| crystal | symmetry | case | theory | remark | result |
|---|---|---|---|---|---|
| MnNiSe2 (manganese nickel selenide) | R3m, no. 160 | free-standing 2D crystal, layer count 2 | DFT (LDA) | doubtful | electron work function 4.55 eV |
| GaBN2 | R3m, no. 160 | (11-20) surface plane, 5.8 Å slab | PET-OMat-S (machine-learned potential) | - | γ_surf 0.12 J m⁻² |